PET-MAD-S 1.6 (machine-learned potential) predicts that the (001) surface of rock-salt BaO [Fm-3m] (16.8 Å film) has a γ_surf of 0.44 J/m^2.